At the GGA-PBEsol level, Zn$_2$PdMg$_3$ [P4/mmm] shows a lowest optical phonon at the zone centre (negative if imaginary) of 90.92 cm⁻¹, a resistivity from phonons at 300 K (in the basal plane) of 7.477 μΩ cm, a resistivity from phonons at 300 K (along c) of 9.057 μΩ cm, an electron-phonon coupling constant λ of 0.366 and an electrons' mean free path at 300 K of 14.42 nm. At the r²SCAN level, CuAuCa$_2$P$_2$ [P-6m2] (under biaxial strain of -1% in the (10-10) plane) shows a lowest optical phonon at the zone centre (negative if imaginary) of 73.99 cm⁻¹.